DFT results

1. BaPbGe<sub>2</sub> (No. 12): DFT-LDA (remark: doubtful: it includes the strain energy of another functional's geometry) energy of mixing ΔE<sub>mix</sub> (reference states: BaPb<sub>3</sub> and BaGe<sub>3</sub>, both in space group R-3m) 56.71 meV per atom